Simulation summary

When the reaction Ru(CH2CHCHCH2)(CO)3* + O* → Ru(CH2CHCHCH)(CO)3* + OH* on the Ru(0001) surface is calculated with rev-vdW-DF2 (remark: a much lower path may exist), the C-H distance in the transition state (breaking bond) is 1.45 Å, the H-O distance in the transition state (forming bond) is 1.20 Å, the magnitude of the transition state's imaginary frequency (rigid slab) is 1426 cm-1, the net Bader charge on the adsorbate in the transition state is -1.54 e and the zero-point correction to the forward barrier is -0.11 eV. We ran rev-vdW-DF2 on the reaction CH3C(CH2)N* + O* → CH3C(CH)N* + OH* on the Mo(111) surface and found that its C-H distance in the transition state (breaking bond) is 1.43 Å, its H-O distance in the transition state (forming bond) is 1.33 Å, its magnitude of the transition state's imaginary frequency (rigid slab) is 1434 cm-1, its net Bader charge on the adsorbate in the transition state is -2.25 e and its zero-point correction to the forward barrier is -0.10 eV. When the elementary step CH2CH(CH)O* + * → CHCH(CH)O* + H* on Ir(211) is calculated with rev-vdW-DF2, the C-H distance in the transition state (breaking bond) is 1.42 Å, the magnitude of the transition state's imaginary frequency (rigid slab) is 587 cm-1, the net Bader charge on the adsorbate in the transition state is -0.69 e and the zero-point correction to the forward barrier is -0.15 eV. When the reaction Rh(acac)3* + O* → Rh(CH3C(O)CHC(CH2)O)(acac)2* + OH* on Rh(111) precovered with 5.1 O per nm² (1.57 nm² cell, acac: acetylacetonate) is calculated with rev-vdW-DF2, the C-H distance in the transition state (breaking bond) is 1.30 Å, the H-O distance in the transition state (forming bond) is 1.30 Å, the magnitude of the transition state's imaginary frequency (rigid slab) is 1193 cm-1, the net Bader charge on the adsorbate in the transition state is -0.91 e and the zero-point correction to the forward barrier is -0.14 eV.